Simulation summary

Within PBE0-D3(BJ)//ωB97X-D3(BJ), the gas-phase protolysis RuCp2 + CH3OH → Ru(CH3O)Cp + CpH (remark: the same calculation in ωB97M-V missed its lab check on transition metals' reaction enthalpies) is found to have a reaction enthalpy at 298 K of 256.8 kJ/mol.

Within r2SCAN-D4//PBE0-D3(BJ), the gas-phase reaction NiCl2 → NiCl + Cl is found to have a reaction enthalpy at 298 K of 411.4 kJ/mol.

the gas-phase reaction O2 → 2 O was studied in CCSD(T)//PBE0-D3(BJ) (remark: not checked against measurements; the program warned about an electronic state), where its reaction enthalpy at 298 K equals 478.1 kJ/mol.

the gas-phase reaction HI → H + I was studied in ωB97M-V//PBE0-D3(BJ) (remark: not checked against measurements), where its reaction enthalpy at 298 K equals 284.9 kJ/mol.

Within ωB97M(2)//PBE0-D3(BJ), the gas-phase reaction SiH(NMe2)3 + HF → SiHF(NMe2)2 + HNMe2 (remark: not checked against measurements) is found to have a reaction enthalpy at 298 K of -88.3 kJ/mol.

the gas-phase abstraction PtCl2(CO)2 + CH3 → PtCl(CO)2 + CH3Cl was studied in PBE0-D3(BJ)//ωB97X-D3(BJ) (remark: the same calculation in ωB97M-V missed its lab check on transition metals' reaction enthalpies; strong spin-orbit coupling is left out), where its reaction enthalpy at 298 K equals -30.6 kJ/mol.

Within PBE0-D3(BJ)//ωB97X-D3(BJ), the exchange reaction SiCl(CH₃)₃(g) + BH₃(g) → SiHCl(CH₃)₂(g) + BH₂CH₃(g) (remark: not checked against measurements) is found to have a reaction enthalpy at 298 K of -6.3 kJ/mol.

Within ωB97M-V//PBE0-D3(BJ), the gas-phase reaction SeH2 → Se + H2 (remark: not checked against measurements) is found to have a reaction enthalpy at 298 K of 203.0 kJ/mol, a Gibbs energy of reaction at 298 K and 1 bar of 177 kJ/mol, a Gibbs energy of reaction at 500 K and 1 bar of 158 kJ/mol and a Gibbs energy of reaction at 700 K and 1 bar of 139 kJ/mol.

the gas-phase reaction SiHCl3 + H2O → SiCl3(OH) + H2 was studied in ωB97M(2)//PBE0-D3(BJ), where its reaction enthalpy at 298 K equals -93.9 kJ/mol.

the gas-phase reaction SeH(OMe) → SeH2 + HCHO was studied in r2SCAN-D4//PBE0-D3(BJ) (remark: not checked against measurements), where its reaction enthalpy at 298 K equals -13.2 kJ/mol.

Within r2SCAN-D4//ωB97X-D3(BJ), the exchange reaction TaI₅(g) + Si₂H₆(g) → TaHI₄(g) + SiH₃SiH₂I(g) (remark: not checked against measurements) is found to have a reaction enthalpy at 298 K of 16.9 kJ/mol.

Within ωB97M-V//PBE0-D3(BJ), the gas-phase reaction Hf(MeCp)2Me(OMe) + H2O → Hf(MeCp)2(OH)(OMe) + CH4 (remark: not checked against measurements) is found to have a reaction enthalpy at 298 K of -143.6 kJ/mol, a Gibbs energy of reaction at 298 K and 1 bar of -141 kJ/mol, a Gibbs energy of reaction at 500 K and 1 bar of -139 kJ/mol and a Gibbs energy of reaction at 700 K and 1 bar of -136 kJ/mol.

the gas-phase reaction Al(NEtMe)3 + NH3 → Al(NH2)(NEtMe)2 + HNEtMe was studied in PBE0-D3(BJ) (remark: not checked against measurements), where its reaction enthalpy at 298 K equals -4.8 kJ/mol and its reaction entropy at 298 K and 1 bar equals 42 J/(mol K).

the gas-phase reaction Mo(CH2CHCH2)4 → Mo(CH2CHCH2)2(CH2CHCH) + CH3CHCH2 was studied in CCSD(T)//PBE0-D3(BJ) (remark: not checked against measurements), where its reaction enthalpy at 298 K equals 163.6 kJ/mol.

Within PBE0-D3(BJ), the gas-phase reaction Ni(dmap)2 + HF → NiF(dmap) + Hdmap (dmap: 1-dimethylamino-2-propoxo) (remark: not checked against measurements; a ground state's spin is unsure) is found to have a reaction enthalpy at 298 K of 39.8 kJ/mol and a reaction entropy at 298 K and 1 bar of 100 J/(mol K).

the gas-phase reaction Si(vinyl)Cl3 → SiHCl3 + C2H2 was studied in CCSD(T)//PBE0-D3(BJ) (remark: not checked against measurements), where its reaction enthalpy at 298 K equals 184.4 kJ/mol.

the gas-phase reaction Ca(dmap)2 + H2O → Ca(OH)(dmap) + Hdmap (dmap: 1-dimethylamino-2-propoxo) was studied in r2SCAN-D4//PBE0-D3(BJ) (remark: not checked against measurements), where its reaction enthalpy at 298 K equals 47.3 kJ/mol.

the gas-phase oxidative addition MoCp(CO)(NO) + H2 → MoH2Cp(CO)(NO) was studied in ωB97M-V//ωB97X-D3(BJ) (ωB97X-V for some structures) (remark: this method missed its lab check on transition metals' reaction enthalpies; a species has a lower, rearranged form; a species is a high-lying quintet, not what would really form), where its reaction enthalpy at 298 K equals 158.4 kJ/mol, its Gibbs energy of reaction at 100 °C and 1 bar equals 190.9 kJ/mol, its Gibbs energy of reaction at 200 °C and 1 bar equals 199.9 kJ/mol, its Gibbs energy of reaction at 300 °C and 1 bar equals 209.0 kJ/mol and its Gibbs energy of reaction at 400 °C and 1 bar equals 218.1 kJ/mol.

the gas-phase reaction GeH3(OiPr) → GeH2 + iPrOH was studied in r2SCAN-D4//PBE0-D3(BJ) (remark: not checked against measurements), where its reaction enthalpy at 298 K equals 185.2 kJ/mol.

Within ωB97M-V//PBE0-D3(BJ), the gas-phase reaction Al(C2H5)2(MeCp) → AlH(C2H5)(MeCp) + C2H4 (remark: this method missed its lab check) is found to have a reaction enthalpy at 298 K of 113.8 kJ/mol.

Within PBE0-D3(BJ)//ωB97X-D3(BJ), the gas-phase protolysis Ir(MeCp)(chd) + N2H4 → Ir(NH2NH)(chd) + MeCpH (MeCpH: 1-methylcyclopentadiene, chd: 1,3-cyclohexadiene) (remark: the same calculation in ωB97M-V missed its lab check on transition metals' reaction enthalpies) is found to have a reaction enthalpy at 298 K of 155.5 kJ/mol.

Within CCSD(T)//ωB97X-D3(BJ), the gas-phase reaction HfCl4 + Si(OH)(NH2)3 → Hf(OSi(NH2)3)Cl3 + HCl (second reactant: a molecular model of a silanol on nitride; surface modeled: silicon nitride) (remark: not checked against measurements; the new group bends back onto the metal, which a surface may not allow) is found to have a reaction enthalpy at 298 K of -51.1 kJ/mol.

the gas-phase reaction Co(tmeda)Cl2 → CoCl2 + tmeda (tmeda: tetramethylethylenediamine) was studied in r2SCAN-D4//PBE0-D3(BJ) (remark: not checked against measurements), where its reaction enthalpy at 298 K equals 209.6 kJ/mol.

the gas-phase reaction Se(OiPr)2 → Se(OH)(OiPr) + propene was studied in PBE0-D3(BJ) (remark: not checked against measurements), where its reaction enthalpy at 298 K equals 80.6 kJ/mol and its reaction entropy at 298 K and 1 bar equals 191 J/(mol K).

Within ωB97M(2)//PBE0-D3(BJ), the gas-phase reaction BMe2Et → BHMe2 + C2H4 (remark: not checked against measurements) is found to have a reaction enthalpy at 298 K of 138.7 kJ/mol.

Within r2SCAN-D4//PBE0-D3(BJ), the gas-phase reaction CHCCHCCHCHO → CHCCHCCH + HCO (remark: not checked against measurements) is found to have a reaction enthalpy at 298 K of 278.4 kJ/mol.

the gas-phase reaction Ru(C2H5)Cp(CO)2 + Si(OH)4 → Ru(OSi(OH)3)(C2H5)(CO)2 + CpH (second reactant: a molecular model of a silanol, in a model with no Si-H; surface modeled: silica) was studied in r2SCAN-D4//ωB97X-D3(BJ) (ωB97X-V for some structures) (remark: not checked against measurements; the new group bends back onto the metal, which a surface may not allow), where its reaction enthalpy at 298 K equals 108.0 kJ/mol.

the gas-phase reaction Si(CH3)3(N(C(CH3)(NCH3))(CH3)) → HMe-amd + Si(CH2)(CH3)2 (HMe-amd: N,N'-dimethylacetamidine) was studied in optB88-vdW//PBE0-D3(BJ) (remark: not checked against measurements), where its reaction enthalpy at 298 K equals 249.5 kJ/mol.

the gas-phase oxidative addition Ir(C2H4)(acac) + H2O → IrH(C2H4)(acac)(OH) (acac: acetylacetonate) was studied in r2SCAN-D4//ωB97X-D3(BJ) (remark: the same calculation in ωB97M-V missed its lab check on transition metals' reaction enthalpies), where its reaction enthalpy at 298 K equals -134.0 kJ/mol.

Within r2SCAN-D4//PBE0-D3(BJ), the gas-phase reaction Zr(nPr)(NMe2)3 → ZrH(NMe2)3 + propene (remark: not checked against measurements) is found to have a reaction enthalpy at 298 K of 108.7 kJ/mol.

Within ωB97M-V//PBE0-D3(BJ), the gas-phase reaction SnH3(NEtMe) → SnH2 + HNEtMe (remark: not checked against measurements) is found to have a reaction enthalpy at 298 K of 63.5 kJ/mol, a Gibbs energy of reaction at 298 K and 1 bar of 17 kJ/mol, a Gibbs energy of reaction at 500 K and 1 bar of -15 kJ/mol and a Gibbs energy of reaction at 700 K and 1 bar of -45 kJ/mol.

the gas-phase abstraction Rh(cod)Cp + H → Rh(cyclo[CH2CH2CHCHCH2CHCHCH])Cp + H2 (cod: 1,5-cyclooctadiene) was studied in r2SCAN-D4//ωB97X-D3(BJ) (remark: the same calculation in ωB97M-V missed its lab check on transition metals' reaction enthalpies), where its reaction enthalpy at 298 K equals -76.9 kJ/mol.